Simulation summary

Calculations on Pd5SbAs (P4/mmm) with DFT (r2SCAN) yield a solar absorptance of a flat surface of 41 %, a plasmonic quality factor −ε<sub>1</sub>/ε<sub>2</sub> at 800 nm of 0.00, a reflectivity at 800 nm of 55 %, a daylight transmittance at a film thickness of 10 nm of 25 % and a polarization contrast in reflectance at 800 nm of 6 points.

With DFT (r2SCAN), we obtain for Li2MgCd (Fm-3m) a solar absorptance of a flat surface of 21 %, a plasmonic quality factor −ε<sub>1</sub>/ε<sub>2</sub> at 250 nm of 1.66, a reflectivity at 250 nm of 65 %, a daylight transmittance at a film thickness of 10 nm of 26 %, a polarization contrast in reflectance at 250 nm of 0 points and a second-largest principal plasma energy ħω_p as a fraction of the largest of 1.

Calculations on Y2Pt2In (P4/mbm) with DFT (r2SCAN) yield a solar absorptance of a flat surface of 40 %, a plasmonic quality factor −ε<sub>1</sub>/ε<sub>2</sub> at 250 nm of 0.43, a reflectivity at 250 nm of 45 % and a daylight transmittance at a film thickness of 10 nm of 28 %.

With DFT (r2SCAN), we obtain for MoPZr (No. 189) a solar absorptance of a flat surface of 48 %, a plasmonic quality factor −ε<sub>1</sub>/ε<sub>2</sub> at 633 nm of 0.00, a reflectivity at 633 nm of 53 %, a daylight transmittance at a film thickness of 10 nm of 15 %, a polarization contrast in reflectance at 633 nm of 0 points and a ⟨ε<sub>2</sub>^inter⟩ (λ = 800–2500 nm) of 22.1.

Calculations on Li5Hg2Bi5 (P4/mmm) with r2SCAN+rVV10 yield a solar absorptance of a flat surface of 28 %, a plasmonic quality factor −ε<sub>1</sub>/ε<sub>2</sub> at 633 nm of 1.20, a reflectivity at 633 nm of 66 %, a daylight transmittance at a film thickness of 10 nm of 35 % and a polarization contrast in reflectance at 633 nm of 49 points.

With DFT (r2SCAN), we obtain for LiPt<sub>2</sub>Ti (No. 139) a solar absorptance of a flat surface of 38 %, a plasmonic quality factor −ε<sub>1</sub>/ε<sub>2</sub> at 350 nm of 0.15, a reflectivity at 350 nm of 53 %, a daylight transmittance at a film thickness of 10 nm of 21 %, a polarization contrast in reflectance at 350 nm of 3 points and a second-largest principal plasma energy ħω_p as a fraction of the largest of 0.33.

With DFT (r2SCAN), we obtain for CdSr (No. 221) a solar absorptance of a flat surface of 33 %, a plasmonic quality factor −ε<sub>1</sub>/ε<sub>2</sub> at 633 nm of 0.50, a reflectivity at 633 nm of 58 %, a daylight transmittance at a film thickness of 10 nm of 40 % and a polarization contrast in reflectance at 633 nm of 0 points.

With DFT (r2SCAN), we obtain for BiS<sub>2</sub>Ti (No. 166) a solar absorptance of a flat surface of 42 %, a plasmonic quality factor −ε<sub>1</sub>/ε<sub>2</sub> at 633 nm of 0.19, a reflectivity at 633 nm of 43 %, a daylight transmittance at a film thickness of 10 nm of 44 %, a polarization contrast in reflectance at 633 nm of 32 points and a second-largest principal plasma energy ħω_p as a fraction of the largest of 1.

Calculations on Cd<sub>3</sub>Sr (No. 63) with DFT (r2SCAN) yield a solar absorptance of a flat surface of 34 %, a plasmonic quality factor −ε<sub>1</sub>/ε<sub>2</sub> at 532 nm of 0.47, a reflectivity at 532 nm of 61 %, a daylight transmittance at a film thickness of 10 nm of 25 % and a polarization contrast in reflectance at 532 nm of 16 points.

With DFT (r2SCAN), we obtain for PtCu4Al2 (I4/mmm) a solar absorptance of a flat surface of 26 %, a plasmonic quality factor −ε<sub>1</sub>/ε<sub>2</sub> at 800 nm of 1.67, a reflectivity at 800 nm of 82 %, a daylight transmittance at a film thickness of 10 nm of 42 %, a polarization contrast in reflectance at 800 nm of 1 points and a second-largest principal plasma energy ħω_p as a fraction of the largest of 1.

With DFT (r2SCAN), we obtain for AlNiZr (No. 189) a solar absorptance of a flat surface of 42 %, a plasmonic quality factor −ε<sub>1</sub>/ε<sub>2</sub> at 532 nm of 0.07, a reflectivity at 532 nm of 59 % and a daylight transmittance at a film thickness of 10 nm of 17 %.

Calculations on Pd2Pb3 (P63/mmc) with DFT (r2SCAN) yield a solar absorptance of a flat surface of 25 %, a plasmonic quality factor −ε<sub>1</sub>/ε<sub>2</sub> at 633 nm of 1.24, a reflectivity at 633 nm of 77 %, a daylight transmittance at a film thickness of 10 nm of 26 %, a polarization contrast in reflectance at 633 nm of 13 points and a second-largest principal plasma energy ħω_p as a fraction of the largest of 1.

Calculations on Li<sub>2</sub>MgPb<sub>3</sub> (No. 123) with DFT (r2SCAN) yield a solar absorptance of a flat surface of 11 %, a plasmonic quality factor −ε<sub>1</sub>/ε<sub>2</sub> at 633 nm of 5.97, a reflectivity at 633 nm of 93 %, a daylight transmittance at a film thickness of 10 nm of 46 %, a polarization contrast in reflectance at 633 nm of 3 points and a second-largest principal plasma energy ħω_p as a fraction of the largest of 1.

Calculations on MgPt<sub>2</sub>V (No. 123) with DFT (r2SCAN) yield a solar absorptance of a flat surface of 37 %, a plasmonic quality factor −ε<sub>1</sub>/ε<sub>2</sub> at 633 nm of 0.16, a reflectivity at 633 nm of 60 % and a daylight transmittance at a film thickness of 10 nm of 20 %.

With DFT (r2SCAN), we obtain for KPt6B4 (P-3m1) a solar absorptance of a flat surface of 46 %, a plasmonic quality factor −ε<sub>1</sub>/ε<sub>2</sub> at 633 nm of 0.03, a reflectivity at 633 nm of 48 % and a daylight transmittance at a film thickness of 10 nm of 34 %.

Calculations on LiMg<sub>2</sub>Ru (No. 225) with DFT (r2SCAN) yield a solar absorptance of a flat surface of 35 %, a plasmonic quality factor −ε<sub>1</sub>/ε<sub>2</sub> at 633 nm of 0.41, a reflectivity at 633 nm of 58 %, a daylight transmittance at a film thickness of 10 nm of 33 %, a polarization contrast in reflectance at 633 nm of 0 points and a second-largest principal plasma energy ħω_p as a fraction of the largest of 1.